Mg4TeSe3 (R3m), (11-20) surface, 10.8 Å film; DFT (PBE); nearest-neighbor distance averaged over all atoms: 2.577 angstrom; z_max − z_min of the slab's atomic positions: 9.631 angstrom; shortest interatomic distance d_min: 2.508 angstrom